Crystal; Symmetry; Method; Volume-normalised absorption cross-section of a small spherical particle in water over 400–700 nm [μm²/μm³]; Volume-normalised absorption cross-section of a small spherical particle in water over 700–1350 nm [μm²/μm³]
La2PdCu5; Cmcm; DFT-r2SCAN; 20; 5.2